O-deficient orthorhombic Pca2_1 Hf0.5Zr0.5O2 with uncompensated vacancies on 1.56% of the O sites ((111) film at +2% biaxial strain, one quasi-random Hf16Zr16O63 cell, uniform polarization reversal with the polar and spacer layers swapping roles) was studied in HSE06 on r2SCAN+rVV10 geometries (remark: another path to the same state is lower), where its calculated band gap (at the transition state) equals 2.34 eV.
Within r2SCAN+rVV10, Al0.75Sc0.25N in the NaCl (B1) structure containing 4.17% magnesium and 4.17% zirconium on the metal sites (stress-free, one quasi-random Al32Sc12Zr2Mg2N48 cell) (remark: the same calculation in HSE06 missed its lab check) is found to have a calculated band gap (counting any defect levels) of 1.91 eV.